crystal & case & method & remark & result \\
\hline
N on O's site in amorphous In-Ga-Zn oxide (In:Ga:Zn = 1:3:2) & at an O site originally bonded to Ga at 1.84 Å, Zn at 1.88 Å, In at 2.22 Å, Fermi level at the conduction band minimum, against ½N2 and ½O2 & DD-PBE0 & a learned potential made the glass; not checked against measurements, and a related check on crystals missed; one site in one model & E$_f$ (q = +1) 6.76 eV; E$_f$ (q = -1) 2.65 eV \\
CH$_3$C(C)CHC(C)CH/Ru(0001) & - & RPBE//rev-vdW-DF2 & the same calculation in rev-vdW-DF2 missed its lab check & formation energy with CH$_4$(g) and H$_2$(g) as reference states 8.72 eV \\
N on O's site in amorphous In-Ga-Zn oxide (In:Ga:Zn = 1:1:2) & at an O site originally bonded to Ga at 1.83 Å, Zn at 1.95 Å, Zn at 1.97 Å, Zn at 2.05 Å, Fermi level at the conduction band minimum, against ½N2 and ½O2 & r2SCAN meta-GGA & a learned potential made the glass; not checked against measurements, and a related check on crystals missed; a single hole may be bound too weakly; one site in one model & E$_f$ (q = 0) 4.78 eV \\
interstitial F in amorphous InGaZnO4 of low density (5.24 g/cm³) & at a site where it rests at charge -1 as a fluoride ion, with F bonded to Zn at 1.94 Å, Ga at 2.02 Å, Fermi level at the conduction band minimum, against ½F2 & DD-PBE0 & a learned potential made the glass; not checked against measurements; one site in one model; includes a lasting rearrangement of the glass & E$_f$ (q = -1) -3.74 eV \\
SiH$_3$SiHSiH$_3$–MoSi$_2$(110) adsorption system (tetragonal substrate, molybdenum/silicon surface termination) & - & rev-vdW-DF2 & this method missed its lab check; an adsorbate has partly split; some starts fell apart, so it may be short-lived & formation energy with SiH$_4$(g) and H$_2$(g) as reference states -2.97 eV \\
NH2NH adsorbed on Mo(110) precovered with 5.3 Cl per nm² & 1.12 nm² cell & RPBE//rev-vdW-DF2 & the same calculation in rev-vdW-DF2 missed its lab check on clean surfaces; the layer rearranges into a higher form than its reference, and a lower one may exist & formation energy with NH$_3$(g) and H$_2$(g) as reference states 1.12 eV; adsorption energy penalty vs. the clean surface (positive = weaker binding) 0.56 eV \\
atomic oxygen adsorbed on CoAl(110) exposing both Al and Co atoms & - & r2SCAN+rVV10//rev-vdW-DF2 & the same calculation in rev-vdW-DF2 missed its lab check; the slab's lower magnetic state isn't used & formation energy with H$_2$O(g) and H$_2$(g) as reference states -0.83 eV \\
SiCl$_2$CH$_2$CHCH$_2$ adsorbed on the Ni/Si termination of NiSi(111) & - & r2SCAN+rVV10//rev-vdW-DF2 & the same calculation in rev-vdW-DF2 missed its lab check & E$_f$ (vs. CH$_4$(g), SiH$_4$(g), HCl(g), H$_2$(g)) -0.97 eV \\
O atom adsorbed on PtSi(011), Si-terminated, in the setting with b < a < c & - & rev-vdW-DF2 & this method missed its lab check; the surface itself rearranges & formation energy with H$_2$O(g) and H$_2$(g) as reference states -0.41 eV \\
vacant O site near the boundary between non-crystalline HfO$_2$ and non-crystalline InGaZnO$_4$ & 0.8 Å into the amorphous HfO2 from interface 1, at a site bonded to 1 Ga + 2 Hf + 1 Zn, Fermi level at the VBM of amorphous InGaZnO4, against O2 molecules & HSE06 hybrid DFT & one site in one model; a nearby site is lower; a lower state of another sort isn't counted; includes a wider rearrangement of the stack; not converged with the cell's size; a lower structure may be missing; not checked against measurements & E$_f$ (q = +2) -3.81 eV \\
substitutional F on the O site in amorphous In-Ga-O (In:Ga = 1:5) & O site with bonds to Ga (1.87, 1.89 Å) and In (2.13 Å) before defect formation, ε$_F$ at the CBM, μ = ½E(F$_2$) and ½E(O$_2$) & HSE06 hybrid DFT & a learned potential made the glass; not checked against measurements; one site in one model & E$_f$ (q = +1) -0.26 eV; E$_f$ (q = -1) 0.68 eV \\
Co(tmeda) adsorbed on Si-terminated CoSi2(111) precovered with 2.7 Co per nm² & 1.12 nm² cell, tmeda: tetramethylethylenediamine & rev-vdW-DF2 & this method missed its lab check on clean surfaces & formation energy taking Co(s), CH$_4$(g), NH$_3$(g) and H$_2$(g) as the reference states 3.48 eV; adsorption energy penalty vs. the clean surface (positive = weaker binding) -0.25 eV \\
OCHNCHC(O)O/Cu(111) & - & RPBE//rev-vdW-DF2 & the same calculation in rev-vdW-DF2 missed its lab check & E$_f$ (vs. H$_2$O(g), CH$_4$(g), NH$_3$(g), H$_2$(g)) 7.91 eV \\
molecular O$_2$ at an interstitial site in a-Ga-Zn-O (Ga:Zn atomic ratio 1:5) & E$_F$ at CBM, vs. O$_2$(g), site bordering a void, molecular O$_2$ with S = 1 for q = 0, one O without metal bonds, the other with O–Zn bond length 2.47 Å & HSE06 (relaxed in HSE06) & a learned potential made the glass; not checked against measurements, and a related check on crystals missed; without dispersion; one site in one model & E$_f$ (q = 0) 1.16 eV; E$_f$ (q = -1) 0.23 eV \\
Co(Me-amd) adsorbed on Co/Si-terminated CoSi(100) & Me-amd: N,N'-dimethylacetamidinate & optB88-vdW//rev-vdW-DF2 & the same calculation in rev-vdW-DF2 missed its lab check & formation energy taking Co(s), CH$_4$(g), NH$_3$(g) and H$_2$(g) as the reference states 3.03 eV \\
SiCl$_2$I* on the Si-terminated RhSi(011) surface (MnP structure type, axes b < a < c) & - & optB88-vdW//rev-vdW-DF2 & the same calculation in rev-vdW-DF2 missed its lab check & E$_f$ (vs. HCl(g), SiH$_4$(g), HI(g), H$_2$(g)) -3.86 eV \\
Rh(CH2CHCH2)(CO) adsorbed on Rh(211) & - & rev-vdW-DF2 & this method missed its lab check & formation energy taking Rh(s), CH$_4$(g), H$_2$O(g) and H$_2$(g) as the reference states 2.41 eV \\
Ti(CH3)2 adsorbed on Si-terminated TiSi(210) (axes b < c < a) & - & r2SCAN+rVV10//rev-vdW-DF2 & the same calculation in rev-vdW-DF2 missed its lab check & formation energy (reference species: Ti(s), CH$_4$(g), H$_2$(g)) 0.37 eV \\
C$_2$H$_5$ adsorbed on the Hf/N termination of HfN(100) & - & rev-vdW-DF2 & this method missed its lab check; the program warned about an electronic state & formation energy with CH$_4$(g) and H$_2$(g) as reference states 0.64 eV \\
vacant O site near the boundary between non-crystalline Al$_2$O$_3$ and non-crystalline InGa$_3$Zn$_2$O$_8$ & z = 0.7 Å into a-Al$_2$O$_3$ (z = 0 at interface 1), bonding neighbors: 3 Al, E$_F$ = 0 at the a-InGa$_3$Zn$_2$O$_8$ VBM, O$_2$ molecules as chemical potential reference & HISS & one site in one model; a lower structure may be missing; not checked against measurements & E$_f$ (q = +2) -2.47 eV \\
monatomic boron adsorbed on the (110) facet of gamma-phase TiAl terminated by aluminum atoms & - & rev-vdW-DF2 & this method missed its lab check & formation energy with BH$_3$(g) and H$_2$(g) as reference states -0.42 eV \\
interstitial O near the interfaces of HfO$_2$ on an interfacial SiO$_2$ layer on Si(001) & 1.1 Å into the amorphous SiO2 from interface 1, the upper (001) face of Si against SiO2, bonded to 2 Si at charge 0, bonded to 2 Si at charge -2, Fermi level at the VBM of Si, against O2 molecules & HSE06 hybrid DFT & one site in one model; the defect moves or rebonds away from this site; not converged with the cell's size; not checked against measurements & E$_f$ (q = 0) -3.76 eV \\
substitutional N on the O site in amorphous In-Ga-O (In:Ga = 2:1) & n-type limit (E$_F$ at the CBM), chemical potentials set by ½N$_2$ and ½O$_2$, original first shell of the O site: Ga at 1.90 Å, In at 2.14, 2.20 and 2.43 Å & HSE06 (relaxed in HSE06) & a learned potential made the glass; not checked against measurements, and a related check on crystals missed; one site in one model & E$_f$ (q = +1) 5.45 eV; E$_f$ (q = 0) 4.94 eV; E$_f$ (q = -1) 4.14 eV \\
Ti(N(CH$_3$)$_2$)(NH$_2$) surface species on the N/Ti-terminated (100) facet of TiN & - & RPBE//rev-vdW-DF2 & the same calculation in rev-vdW-DF2 missed its lab check & formation energy taking Ti(s), CH$_4$(g), NH$_3$(g) and H$_2$(g) as the reference states 1.74 eV \\